Formula & Space group & Theory & Absorption of a small sphere in water (400 to 700 nm) [μm²/μm³] & Absorption of a small sphere in water (700 to 1350 nm) [μm²/μm³] \\
\hline
Ba$_3$Pd$_2$Sn$_4$ & C2/m, no. 12 & DFT (r2SCAN) & 20 & 7.1 \\
Nb$_3$Ni & Cmmm, no. 65 & DFT (r2SCAN) & 13 & 2.8 \\
YRu2SiP & I4mm & DFT (r2SCAN) & 17 & 7.3 \\
AlZr3N2 & P63/mmc & DFT (r2SCAN) & 17 & 3.6 \\
Ca3Pt8In & R3m & DFT (r2SCAN) & 15 & 4.9 \\
Rh5SnB2 & Immm & DFT (r2SCAN) & 15 & 4.3 \\
Au$_6$InSn & I4/mmm, no. 139 & DFT (r2SCAN) & 17 & 3.3 \\
ThNiSiH & P3m1, no. 156 & DFT (r2SCAN) & 13 & 9.0 \\
SbSe & Imm2, no. 44 & r²SCAN+rVV10 & 7.6 & 3.7 \\
LaRh$_2$Cu$_4$ & I4/mmm, no. 139 & DFT (r2SCAN) & 17 & 4.8 \\
Y$_2$TiIr$_3$Si$_4$ & P-4m2, no. 115 & DFT (r2SCAN) & 19 & 6.1 \\
Ti3V2Zn & P4/mmm & DFT (r2SCAN) & 12 & 4.7 \\
Ti$_6$RhAu & Pm-3, no. 200 & DFT (r2SCAN) & 17 & 3.2 \\
Sr2PtAgSn2 & Pmc21 & DFT (r2SCAN) & 21 & 8.4 \\
Y$_2$AsO & R-3m, no. 166 & DFT (r2SCAN) & 19 & 15 \\
K$_3$In$_2$Bi$_2$ & Immm, no. 71 & r²SCAN+rVV10 & 9.6 & 3.8 \\
Ba$_2$Pt$_6$AlGe & C2/m, no. 12 & DFT (r2SCAN) & 14 & 5.6 \\
Au$_4$In$_2$Bi$_3$ & C2/m, no. 12 & r²SCAN+rVV10 & 12 & 2.8 \\
TaCuGe$_2$ & P4/nmm, no. 129 & DFT (r2SCAN) & 10 & 3.2 \\
Sr$_2$Pd$_3$AsP$_2$ & Immm, no. 71 & DFT (r2SCAN) & 18 & 9.7 \\
La2Pd2In3 & C2/m & DFT (r2SCAN) & 19 & 5.2 \\
Cu$_3$TiS$_4$ & P-43m, no. 215 & DFT (r2SCAN) & 14 & 5.2 \\
Ca2MgZn16 & R3m & DFT (r2SCAN) & 9.4 & 3.7 \\
In$_2$Ta$_3$Se$_6$ & P-6m2, no. 187 & r²SCAN+rVV10 & 9.7 & 6.2 \\